DFT results

Crystal, Space group, Theory, Result
Ca8Bi4H2O, I4/mmm, HSE06 with spin-orbit coupling, "ΔE_g (smallest vertical gap minus band gap, HSE06 with SOC) 0.18 eV; spin–orbit lowering of the HSE06 gap E_g 0.47 eV"
InGeSe, R-3m, HSE06 with spin-orbit coupling, "ΔE_g (smallest vertical gap minus band gap, HSE06 with SOC) 0.00 eV; spin–orbit lowering of the HSE06 gap E_g 0.03 eV"
SnBeSb2, I-42d, HSE06 with spin-orbit coupling, "ΔE_g (smallest vertical gap minus band gap, HSE06 with SOC) 0.22 eV; spin–orbit lowering of the HSE06 gap E_g 0.23 eV; HSE06 gap w/o SOC 0.51 eV"
Tl2GeAs2S6, P-3, HSE06 with spin-orbit coupling, "ΔE_g (smallest vertical gap minus band gap, HSE06 with SOC) 0.14 eV; spin–orbit lowering of the HSE06 gap E_g 0.02 eV"